Formula	Space group	Case	Method	Remark	Result
monoclinic zirconia	P2₁/c, no. 14	technetium substituting for zirconium, net magnetization 2 μB (q = -1), 1 μB (q = -2)	r2SCAN	the spin is unsure	mass-weighted displacement ΔQ between charge states -1 and -2 1.52 amu^½ Å; peak atomic displacement for the -1/-2 charge-state pair 0.11 angstrom
amorphous In-Ga-Zn oxide (In:Ga:Zn = 2:1:2)	-	O atom (bonded to 1 In and 2 Ga; to 2 In and 2 Ga without the defect; 3.16 Å from the defect) at an O vacancy (charge +2; the missing O was bonded to 1 In, 1 Ga and 1 Zn; nearest metals Ga at 1.9 Å, Zn at 2.0 Å, In at 2.6 Å, Ga at 3.3 Å and Ga at 3.3 Å)	r2SCAN	not checked against measurements; a learned potential made the glass; includes a lasting rearrangement of the glass; without the cell's charged background, about 0.2 eV higher per unit of positive charge; with the core hole its sign may differ	ΔEB(O 1s, initial state) with respect to the pristine-film O average 0.25 eV; O 1s binding energy shift in the initial-state approximation, relative to the same atom without the defect 0.03 eV
the product complex of the gas-phase protolysis Ni(Me-amd)2 + HI → Ni(Me-amd)I + HMe-amd	-	singlet; HMe-amd: N,N'-dimethylacetamidine, Me-amd: N,N'-dimethylacetamidinate	ωB97X-D3(BJ)	-	molar entropy at 298 K and 1 bar referenced to the isolated reactants -147.7 J/(mol K); q_Hirshfeld (first reactant fragment) 0.21 e
ordered Hf₀.₅Zr₀.₅O₂	Pc, no. 7	yttrium-gallium pair (Y_Zr–Ga_Hf), ordered alloy, lowest-energy configuration for each charge state	r2SCAN	not checked against measurements	relaxation volume of the defect with charge 0 8.6 Å3; dE_f/dε for biaxial strain in the (001) plane, tension positive, q = 0 -118 meV/%; dE_f/dε (uniaxial stress ∥ [100], tensile ε > 0, q = 0) 11 meV/%
Ti (titanium)	P6₃/mmc, no. 194	interstitial chlorine diffusion	PBEsol on rescaled r2SCAN geometries	not checked against measurements	migration energy for three-dimensional diffusion excluding zero-point energy 1.45 eV; ZPE-corrected 3D migration barrier (ZPE from r2SCAN) 1.43 eV
a regular Al-O bond near the interface of orthorhombic HfO2(100) on amorphous Al2O3	-	1.1 Å into the amorphous Al2O3 from interface 1, total charge 0, reaction: Al-O + H2 → Al-H + H-O	RPBE	one path at one site in one model; may include a change elsewhere in the stack; r2SCAN's zero-point terms may not suit the hybrids; not checked against measurements	apparent activation energy relative to the separated neutral site and gas-phase H₂ 2.89 eV
β-Si₃N₄(0001) surface terminated with 6.0 NH₂ and 6.0 NH per nm²	-	band of the C-C stretch of CH3 bonded to C (mixed with the rock of CH3 bonded to C; the higher in wavenumber of 2 such; 2 modes per cell) at the reacting site after the step N-H* + Hf(NEtMe)4 → N-Hf(NEtMe)3* + HNEtMe, 1.5 nm² per periodic cell	r2SCAN+rVV10	such values missed their lab check in r2SCAN+rVV10; the product may have lower forms	mean harmonic wavenumber weighted by IR intensity 1059 1/cm
TiB₂ (titanium diboride)	P6/mmm, no. 191	platinum at an interstitial site	RPBE on r2SCAN geometries	not checked against measurements; may not be converged with the cell's size; it pushes an atom of B off its site	heat of solution of Pt from bulk platinum 9.31 eV